Compound, Space group, Case, Method, Remark, Result, experiment
CaCu4As2, R-3m, applied [11-20]–[1-100] shear of +2.4%, DFT (r2SCAN), -, average nearest-neighbor distance ⟨dNN⟩ 2.507 Å; shortest As–X distance (X in the first shell) 2.426 Å; maximum first-shell bond length around arsenic 2.457 Å, -
C6H4F8N2O6, P-1, (100) in-plane biaxial strain of -0.8%, GW (G0W0 from HSE06), -, calculated energy band gap 9.58 eV, -
CsLi2Br3, P-4m2, -, DFT (LDA), without LO-TO splitting, top zone-centre optical mode 383 cm⁻¹, -
ordered Mg0.25Hg0.75S, R3m, -, GAM, -, formation energy -0.23 eV atom⁻¹, -
HfRh4Cu2Si, P4/mmm, -, rMS-RPBEl, -, electronic DOS in a window of about ±0.2 eV centered on the Fermi energy 0.547 states/eV per atom, -
Bi2O3, P31c, (0001) in-plane biaxial strain of -2.4%, DSH, -, calculated energy band gap 2.56 eV, Bi2O3 (phase not stated): band gap = 2.8 eV (n-type electrode)
MoCu3RuNi3, Aem2, -, SevenNet-0 (machine-learned potential), -, formation energy 0.09 eV atom⁻¹, -
BaZrN2, R-3m, -, BEEF-vdW, -, lowest ω_opt(Γ) (< 0 if imaginary) -121.5 cm⁻¹, -
Cr3Zn, Cmmm, -, hybrid DFT (HSE06), without LO-TO splitting, top zone-centre optical mode 329 cm⁻¹, -
CoNiAlSi2, P21/m, -, hybrid DFT (HSE06), doubtful: it includes the strain energy of another functional's geometry, total energy with respect to the P2/c-ordered phase 3.668 meV per atom, -
VPt3, P63/mmc, non-spin-polarized, WC, -, electronic DOS in a window of about ±0.2 eV centered on the Fermi energy 1.190 states/eV per atom, -
C16H2Br2F10N4, P-1, at 6 GPa, r2SCAN+D3(BJ), -, me* 3.01 mₑ, -
hexagonal Y2O3, P-3m1, uniaxial [11-20] strain of -3%, hybrid DFT (HSE06), -, calculated minimum direct band gap 6.039 eV; hole effective mass (harmonic mean over directions) 0.903 mₑ; E_strained − E_unstrained 2.812 meV per atom; uniaxial stress (tension positive) -2.107 GPa, unstrained Y2O3 (Ia-3): band gap = 5.6 eV (approximate value)
Na2ThP2, P-3m1, -, hybrid DFT (HSE06), -, mean atomic volume 24.4 Å3/atom, -
K3AsP2, C2/c, -, DD-r2SCANH, -, calculated energy band gap 1.46 eV, -
PdNb2S6, C2/m, at 1.5 GPa, r2SCAN+D3(BJ), -, mean atomic volume 18.6 Å3/atom, -
Au5Cu3, P4/mmm, -, r2SCAN+SOC, -, mean atomic volume 15.2 Å3/atom, -
gamma-CuBr, -, -, PET-MAD-S 1.6 (machine-learned potential), -, compression modulus 53 GPa, bulk modulus = 39 GPa (zincblende)
Mg3Cu3Sb4, P-43m, -, DFT (r2SCAN), -, mean atomic volume 24.2 Å3/atom, -
Pt3Fe2Co, Pmm2, -, DFT (r2SCAN), -, electronic DOS in a window of about ±0.2 eV centered on the Fermi energy 0.646 states/eV per atom; spin polarisation near the Fermi level -58.50 %; largest local spin magnetic moment μ_spin 3.149 Bohr magnetons, -
Cu4Al, P213, -1% biaxial strain in the (110) plane, EAM (force field), -, E_strained − E_unstrained 0.697 meV per atom; half-trace of the in-plane stress tensor (compression negative) -0.854 GPa, -
Mg2BeCd2HgS6, Pm, -, PET-OMat-S (machine-learned potential), without LO-TO splitting, top zone-centre optical mode 519 cm⁻¹, -
Ga2NP, Pmn21, -, hybrid DFT (HSE06), -, mean atomic volume 15.3 Å3/atom, -
MnFe8Pt3Pd4, P4mm, on the lattice of MnFe8Co3Pd4, DFT (PBEsol), -, average nearest-neighbor distance ⟨dNN⟩ 2.513 Å; average first-shell bond length around the Pt site 2.619 Å, -